DFT results

Task: estimate the r2SCAN-D4//ωB97X-D3(BJ) result for the gas-phase dissociative electron attachment e⁻ + InMe2(NSi2H6) → InMe2 + NSi2H6⁻ (remark: not checked against measurements).
Answer: thermochemical reaction threshold ΔE(0 K) 0.57 eV

Task: estimate the r2SCAN-D4//ωB97X-D3(BJ) result for the gas-phase dissociative electron attachment e⁻ + SiHFBrI → SiHBrI⁻ + F (remark: not checked against measurements).
Answer: thermochemical reaction threshold ΔE(0 K) 3.76 eV

Q: What does ωB97M-V//ωB97X-D3(BJ) give for the gas-phase ion-pair dissociation e⁻ + IrCl₂ → IrCl⁺ + Cl⁻ + e⁻ (remark: not checked against measurements)?
A: The thermochemical reaction threshold ΔE(0 K) is 9.36 eV.

Q: What does PBE0-D3(BJ)//ωB97X-D3(BJ) give for the gas-phase dissociative electron attachment e⁻ + WCp2H → WCp2⁻ + H (remark: not checked against measurements)?
A: The thermochemical reaction threshold ΔE(0 K) is 2.64 eV.

Task: estimate the CCSD(T)//ωB97X-D3(BJ) result for the gas-phase ion-pair formation e⁻ + Se(OH)(OEt) → Se(OH)⁻ + OEt⁺ (rearranged) + e⁻ (remark: not checked against measurements).
Answer: thermochemical reaction threshold ΔE(0 K) 7.06 eV

Task: estimate the ωB97M-V//ωB97X-D3(BJ) result for the gas-phase ion-pair formation e⁻ + Ir(MeCp)(CO) → Ir(MeCp)⁻ + CO⁺ + e⁻ (remark: not checked against measurements; a ground state's spin is unsure).
Answer: thermochemical reaction threshold ΔE(0 K) 15.96 eV

Q: What does ωB97M-V//ωB97X-D3(BJ) give for electron-impact ion-pair formation from gas-phase AlH₂(AsH₃) producing AlH₂⁻ and AsH₃⁺ (remark: not checked against measurements)?
A: The thermochemical reaction threshold ΔE(0 K) is 8.98 eV.

Q: What does ωB97M-V//ωB97X-D3(BJ) give for the gas-phase dissociative ionization e⁻ + Pd(allyl)2 → Pd(allyl)⁺ + allyl + 2 e⁻ (remark: not checked against measurements)?
A: The thermochemical reaction threshold ΔE(0 K) is 9.20 eV.

Task: estimate the r2SCAN-D4//ωB97X-D3(BJ) result for the gas-phase DEA reaction CHFBr₂ + e⁻ → CFBr₂⁻ + H (remark: not checked against measurements).
Answer: thermochemical reaction threshold ΔE(0 K) 1.57 eV

Q: What does r2SCAN-D4//ωB97X-D3(BJ) give for the gas-phase dissociative ionization e⁻ + CHCl=CHCl → CHCl⁺ + CHCl + 2 e⁻ (parent molecule: (Z)-1,2-dichloroethylene) (remark: a ground state's spin is unsure)?
A: The thermochemical reaction threshold ΔE(0 K) is 15.52 eV.

Task: estimate the ωB97M-V//ωB97X-D3(BJ) result for the gas-phase EI fragmentation TiF₄(C₂H₄) + e⁻ → [TiF₃(C₂H₄)]⁺ + F + 2e⁻ (remark: not checked against measurements).
Answer: thermochemical reaction threshold ΔE(0 K) 13.08 eV

Task: estimate the r2SCAN-D4//ωB97X-D3(BJ) result for the gas-phase ion-pair dissociation e⁻ + SiOCl(OH) → SiO(OH)⁺ + Cl⁻ + e⁻ (remark: not checked against measurements).
Answer: thermochemical reaction threshold ΔE(0 K) 10.12 eV

Task: estimate the ωB97M-V//ωB97X-D3(BJ) result for the gas-phase ion-pair dissociation e⁻ + GaFCl → GaCl⁺ + F⁻ + e⁻ (remark: not checked against measurements).
Answer: thermochemical reaction threshold ΔE(0 K) 9.60 eV

Task: estimate the ωB97M-V//ωB97X-D3(BJ) result for the gas-phase dissociative electron attachment e⁻ + ZnMe2(NHMe2) → ZnMe(NHMe2)⁻ (as loosely held pieces) + CH3 (remark: not checked against measurements).
Answer: thermochemical reaction threshold ΔE(0 K) 2.50 eV

Q: What does CCSD(T)//ωB97X-D3(BJ) give for the ionizing electron–TaO(NH₂) collision producing TaO + NH₂⁺ + 2e in the gas phase (remark: not checked against measurements)?
A: The thermochemical reaction threshold ΔE(0 K) is 15.17 eV.

Q: What does PBE0-D3(BJ)//ωB97X-D3(BJ) give for dissociative electron attachment to gas-phase IrCl(PF₃) forming PF₃⁻ and IrCl (remark: not checked against measurements)?
A: The thermochemical reaction threshold ΔE(0 K) is 2.75 eV.

Task: estimate the r2SCAN-D4//ωB97X-D3(BJ) result for the gas-phase dissociative ionization e⁻ + HCOOMe → O2CH⁺ (rearranged) + CH3 + 2 e⁻ (parent molecule: methyl formate).
Answer: thermochemical reaction threshold ΔE(0 K) 11.15 eV

Q: What does ωB97M-V//ωB97X-D3(BJ) give for the gas-phase ion-pair dissociation e⁻ + AsH₂Br → AsH₂⁺ + Br⁻ + e⁻ (remark: not checked against measurements)?
A: The thermochemical reaction threshold ΔE(0 K) is 8.60 eV.

Task: estimate the r2SCAN-D4//ωB97X-D3(BJ) result for the gas-phase dissociative ionization e⁻ + MeSO3H → CH3SO3 + H⁺ + 2 e⁻ (parent molecule: methanesulfonic acid) (remark: not checked against measurements).
Answer: thermochemical reaction threshold ΔE(0 K) 17.79 eV

Q: What does r2SCAN-D4//ωB97X-D3(BJ) give for the gas-phase dissociative ionization e⁻ + GeMe(OMe) → GeMe + OCH3⁺ (rearranged) + 2 e⁻ (remark: not checked against measurements)?
A: The thermochemical reaction threshold ΔE(0 K) is 11.15 eV.

Q: What does r2SCAN-D4//ωB97X-D3(BJ) give for the gas-phase reaction e + Pt(O₂CH) → Pt⁺ + O₂CH + 2e (remark: not checked against measurements; includes a large, rough spin-orbit shift)?
A: The thermochemical reaction threshold ΔE(0 K) is 12.19 eV.

Task: estimate the r2SCAN-D4//ωB97X-D3(BJ) result for the gas-phase EI fragmentation pathway FeBr₂(CO)₂ + e⁻ → [FeBr₂(CO)]⁺ + CO + 2e⁻ (remark: not checked against measurements).
Answer: thermochemical reaction threshold ΔE(0 K) 9.67 eV

Q: What does r2SCAN-D4//ωB97X-D3(BJ) give for the gas-phase dissociative ionization e⁻ + CuF(vtms) → Cu(vtms) + F⁺ + 2 e⁻ (vtms: vinyltrimethylsilane) (remark: not checked against measurements)?
A: The thermochemical reaction threshold ΔE(0 K) is 23.45 eV.

Task: estimate the CCSD(T)//ωB97X-D3(BJ) result for the gas-phase dissociative electron attachment e⁻ + HfCl(NH2)2 → Hf(NH2)2⁻ + Cl (remark: not checked against measurements).
Answer: thermochemical reaction threshold ΔE(0 K) 4.95 eV